DFT results

| crystal | symmetry | experimental value | functional | remark | result |
|---|---|---|---|---|---|
| WC-type NbN | P-6m2 | NbN (phase not stated): formation enthalpy -59 kcal/mol (298 K) | optB88-vdW | doubtful: it includes the strain energy of another functional's geometry | formation energy -1.3 eV atom⁻¹ |
| CuPt-ordered InGaSb₂ | - | - | MACE-MPA-0+D3(BJ) (machine-learned potential) | - | bulk elastic modulus 48 GPa |